1. NiBi (Cmcm): DFT (r2SCAN) stiffness coefficient c44 50.4 GPa, stiffness coefficient c55 37.4 GPa, stiffness coefficient c66 35.0 GPa
2. AlZr6Sb2 (P-62m): DFT (r2SCAN) real part of the dielectric function at 633 nm -4.9, ε″(633 nm) 21
3. GdCuPb (P63/mmc): hybrid DFT (HSE06) theoretical band gap 0.00 eV
4. ZnPt5V4 (P4/mmm): DFT (r2SCAN) stiffness coefficient c11 439 GPa, stiffness coefficient c12 41.9 GPa, stiffness coefficient c13 147 GPa, stiffness coefficient c33 362 GPa, stiffness coefficient c44 134 GPa, stiffness coefficient c66 63.0 GPa
5. NpNa3O4 (Fmmm): DFT (r2SCAN) energy separation to the next valence band of the same spin 0.18 eV
6. Ga9Au2Y3 (Immm): DFT (r2SCAN) Drude plasma frequency 4.15 eV, rms electron group velocity at E_F 6.72 ×10⁵ m/s, ρ_0 × λ 20.5 ×10⁻¹⁶ Ω m², lowest free-carrier plasma energy 3.27 eV, maximum plasma frequency 4.64 eV, product of resistivity and electron mean free path along the most favourable axis 17.8 ×10⁻¹⁶ Ω m²
7. Fe3V2W(PO4)6 (R3): r2SCAN+U DOS effective mass m_d* of the conduction band 15 m0, conduction band effective density of states N_c at 300 K 1.5e+21 per cm³, ΔE to next CB (same spin) 0.00 eV, energy offset to the CBM of the other spin channel 0.19 eV, density-of-states mass m_d* for holes 20 m0, valence-band effective DOS at 300 K 2.2e+21 per cm³
8. K2N2Se (C2/c): r2SCAN+rVV10 VB1–VB2 splitting 0.00 eV
9. C2H8AsNO6 (P21/c): r2SCAN+rVV10 shifted to the HSE06 gap direct optical absorption onset E_onset at 1 μm⁻¹ 6.64 eV, theoretical energy difference ΔE (absorption onset minus band gap) 0.33 eV, direct optical absorption onset E_onset at 10 μm⁻¹ 7.38 eV, direct-transition absorption coefficient α(589 nm) 0.00 per μm, ideal solar cell efficiency η (thickness L = 0.5 μm, direct absorption) 0.0 %
10. Y12Si5S28 (P1): DFT (r2SCAN) Bader partial charge averaged over Y sites 2.05 e, Bader partial charge averaged over Si sites 2.64 e, Bader partial charge averaged over S sites -1.35 e
11. Pd5YSi (P4/mmm): DFT (r2SCAN) Drude plasma frequency 3.89 eV, rms electron group velocity at E_F 8.29 ×10⁵ m/s, ρ_0 × λ 27.3 ×10⁻¹⁶ Ω m², lowest free-carrier plasma energy 3.44 eV, maximum plasma frequency 4.09 eV, product of resistivity and electron mean free path along the most favourable axis 24.8 ×10⁻¹⁶ Ω m²
12. PdMn4Hf5 (P4/mmm): DFT (r2SCAN) hafnium 5d occupation number per atom 3.1, barycentre of the filled part of the Hf 5d band referenced to the Fermi energy -2.19 eV, manganese 3d occupation number per atom 5.8, barycentre of the filled part of the Mn 3d band referenced to the Fermi energy -1.92 eV, palladium 4d occupation number per atom 9.2, barycentre of the filled part of the Pd 4d band referenced to the Fermi energy -4.18 eV
13. LaHTe (P-6m2): DFT (r2SCAN) d_NN(La–H) 2.45 angstrom, d_NN(La–Te) 3.31 angstrom
14. NiPd2Sn6 (P21/c): DFT (r2SCAN) resistivity–mean free path product along the worst axis 22.1 ×10⁻¹⁶ Ω m²
15. MnAg2TlS4 (I-42m): DFT (r2SCAN) unsigned on-site spin magnetic moment (Mn, w/ SOC) 2.47 μ_B, total spin magnetic moment with spin-orbit coupling 2.00 μB per formula unit
16. IrGaSr3O7 (Cm): DFT (r2SCAN) DOS at E_F 0.28 per eV per atom
17. C20H24BrNO3 (P1): r2SCAN+rVV10 Bader partial charge averaged over C sites 0.20 e, Bader partial charge averaged over H sites 0.03 e, Bader partial charge averaged over O sites -1.18 e, Bader partial charge averaged over N sites -1.24 e, Bader partial charge averaged over Br sites -0.08 e
18. GaIrNiCo (F-43m): DFT (r2SCAN) imaginary part of the interband dielectric function at 0.5 eV 25, imaginary part of the interband dielectric function at 0.75 eV 24, imaginary part of the interband dielectric function at 1 eV 34, imaginary part of the interband dielectric function at 1.25 eV 34, imaginary part of the interband dielectric function at 1.5 eV 29, imaginary part of the interband dielectric function at 2 eV 18
19. CrSrKF6 (P-31c): r2SCAN+U site-projected magnetic moment of Cr 2.42 μ_B
20. Cu2SiO3 (Cmc21): DFT (r2SCAN) stiffness coefficient c11 253 GPa, stiffness coefficient c12 102 GPa, stiffness coefficient c13 24.1 GPa, stiffness coefficient c22 99.7 GPa, stiffness coefficient c23 21.1 GPa, stiffness coefficient c33 75.9 GPa
21. AlAuSr (P-6m2): DFT (r2SCAN) d_NN(Au–Al) 2.60 angstrom, d_NN(Sr–Au) 3.41 angstrom
22. Hf2Rh (I4/mmm): DFT (r2SCAN) CIE L* 79, a* coordinate in CIELAB color space -6, b* coordinate in CIELAB colour space 4, CIELAB chroma C* 7
23. C12H10Br2O3 (P-1): r2SCAN+rVV10 VB1–VB2 splitting 0.00 eV
24. BiCoLa4Sb (Cmcm): r2SCAN+rVV10 antimony 5p density of states at the Fermi energy per eV per antimony atom 0.099
25. Mo3Ta2Ti3 (Immm): DFT (r2SCAN) mean Bader basin volume V_Bader of Ti 10.8 Å3, mean Bader basin volume V_Bader of Ta 18.4 Å3, mean Bader basin volume V_Bader of Mo 20.9 Å3
26. Zn6NiZr2 (P-3m1): DFT (r2SCAN) d_NN(Ni–Zn) 2.40 angstrom, d_NN(Zr–Zn) 2.88 angstrom
27. BaAg2In (R-3m): DFT (r2SCAN) mean Bader basin volume V_Bader of Ba 31.2 Å3, mean Bader basin volume V_Bader of Ag 27.0 Å3, mean Bader basin volume V_Bader of In 30.4 Å3
28. RhGeF6 (P-1): DFT (r2SCAN) V/N 12.3 A^3/atom
29. C9H11NO5S (P21): r2SCAN+rVV10 d_NN(H–O) 1.00 angstrom, d_NN(H–N) 1.03 angstrom, d_NN(C–H) 1.08 angstrom, d_NN(C–O) 1.21 angstrom, shortest C–C distance 1.39 angstrom, d_NN(O–S) 1.45 angstrom
30. Pt3Sc2Sr (P4/mmm): DFT (r2SCAN) Bader partial charge averaged over Sr sites 1.31 e, Bader partial charge averaged over Sc sites 1.68 e, Bader partial charge averaged over Pt sites -1.56 e
31. NiPdF2 (R-3m): r2SCAN+U+rVV10 daylight transmission at 10 nm thickness 71 %, hyperbolic spectral bandwidth Δ(ħω) 0.68 eV, interband ε_2 averaged over 800–2500 nm 13
32. La3IrAl3Si2 (P-62m): DFT (r2SCAN) imaginary part of the interband dielectric function at 0.5 eV 6.7, imaginary part of the interband dielectric function at 0.75 eV 11, imaginary part of the interband dielectric function at 1 eV 15, imaginary part of the interband dielectric function at 1.25 eV 18, imaginary part of the interband dielectric function at 1.5 eV 24, imaginary part of the interband dielectric function at 2 eV 22